Simulation summary

manganese selenide (11-20) surface (space group P6_3/mmc), 9.4 Å film by GGA-PBEsol (remark: not the ground state) => E_vac − E_F 4.52 eV
Au5AgGa (space group P4/mmm) by r²SCAN => near-Fermi-level density of states (DOS, window half-width ≈ 0.4 eV) 0.273 states/eV per atom
AcBLi2S4 (100) surface (space group I-42m), 9.5 Å film by r2SCAN+D3(BJ)-ATM => surface energy 0.95 J/m2
dehydroxylated pyrophyllite (Al2Si4O11) (space group P-1), sheet, 1 layer by r2SCAN+D3(BJ) => cleaving energy 0.25 J/m2
ZrSiP2 (space group Pm) by r²SCAN => formation enthalpy -0.85 eV atom⁻¹
In4SSe2Te (space group Pm), neutral In-on-Te antisite (site 1 of 2), 32-atom cell by r2SCAN+D3(BJ) => average nearest-neighbor outward relaxation at the defect site 0.153 angstrom, largest host-atom relaxation distance 1.595 angstrom
B3P2Sb (space group P3m1), neutral B-on-P antisite (site 4 of 4), 48-atom cell by GGA-PBEsol (remark: doubtful: the moment doesn't fit the electron count, so bands are partly filled on this k-mesh) => net μ_spin per cell 0.639 Bohr magnetons, largest atomic spin magnetic moment 0.074 Bohr magnetons
AlB5Ga2N8 (space group R3m) by HSE => calculated widest gap in the density of states around E_F 3.383 eV, calculated E_gap (HOMO-LUMO) 3.383 eV